When the barium lanthanum oxide Ba₃La₄O₉ (R3̄) is calculated with r²SCAN, the min. optical phonon freq. at Γ (imag. as negative) is -185.0 cm-1, the ⟨ε_∞⟩ is 4.010, the long-wavelength index of refraction (isotropic average) is 2.002 and the birefringence (n_e − n_o) is 0.020.